With PET-MAD-S 1.6 (machine-learned potential), we obtain for GaAl [R-3m] an E_f of 0.08 eV per atom. With GGA-PBE, we obtain for a two-dimensional crystal of ScBi₂SbTe₆ [Cm, #8] (1 layer) (remark: doubtful: it includes the strain energy of another functional's geometry) an E_f of -0.43 eV per atom. With r2SCAN+rVV10, we obtain for a two-dimensional crystal of VNi₃Te₈ [C2/m, #12] (1 layer) (remark: doubtful: it includes the strain energy of another functional's geometry) an E_f of -0.14 eV per atom. With PET-MAD-S 1.6 (machine-learned potential), we obtain for Ta₄NbMoC₆ [Cm, #8] an E_f of -0.60 eV per atom. Calculations on TiNbSi₄ [P2₁/m, #11] with SevenNet-0 (machine-learned potential) yield an E_f of -0.57 eV per atom. With r²SCAN, we obtain for Cu2MnSiS4 [Pmn21] an E_f of -0.73 eV per atom. Calculations on GdRuPdSi₂ [I4̄m2, #119] with r²SCAN (remark: doubtful: it includes the strain energy of another functional's geometry) yield an E_f of -0.93 eV per atom. Calculations on Mg₂PCl [P3m1, #156] with GGA-PBE yield an E_f of -1.08 eV per atom. Calculations on Ti₃MoSe₄Te₃S [Pm, #6] with SCAN (remark: doubtful: it includes the strain energy of another functional's geometry) yield an E_f of -0.81 eV per atom. Calculations on a two-dimensional crystal of Zr₃Se₄S₂ with GGA-PBE (remark: doubtful: it includes the strain energy of another functional's geometry) yield an E_f of -1.44 eV per atom. Calculations on ordered Cd₀.₂₅Hg₀.₁₂₅Zn₀.₆₂₅S [Pm, #6] with DFT-LDA yield an E_f of -0.73 eV per atom. With SevenNet-0 (machine-learned potential), we obtain for Ga₂AlAs₂Sb [Cm, #8] an E_f of -0.32 eV per atom. Calculations on a two-dimensional crystal of ordered YCI₀.₅Br₀.₅ with rSCAN (remark: doubtful: it includes the strain energy of another functional's geometry) yield an E_f of -1.29 eV per atom. Calculations on AlMo [P2/m] with SevenNet-0 (machine-learned potential) yield an E_f of -0.21 eV per atom. With SevenNet-0+D3(BJ) (machine-learned potential), we obtain for BiSbBr6 [C2] an E_f of -0.94 eV per atom. Calculations on ordered Zr₀.₅Ti₀.₅Te₂ [P2/m, #10] with DFT-LDA (remark: doubtful: it includes the strain energy of another functional's geometry) yield an E_f of -0.80 eV per atom.